Mg2TaN3 (C2/c) ([010] axis strained uniaxially by +1.5%) was studied in HSE06, where its unit-cell parameter a equals 9.420 angstrom, its b equals 6.245 angstrom, its unit cell dimension c equals 5.648 angstrom, its density equals 6.131 g/cm3, its nearest-neighbor distance averaged over all atoms equals 2.010 angstrom and its shortest N–neighbor distance in the first coordination shell equals 1.921 angstrom. Within HSE06, CdB2O4 (I4/m) ([001] axis strained uniaxially by -1.2%) is found to have a unit-cell parameter a of 6.053 angstrom, a unit cell dimension c of 4.001 angstrom, a density of 4.487 g/cm3, a nearest-neighbor distance averaged over all atoms of 1.580 angstrom, a shortest B–neighbor distance in the first coordination shell of 1.472 angstrom and a longest center-to-vertex distance in the B coordination polyhedron of 1.472 angstrom.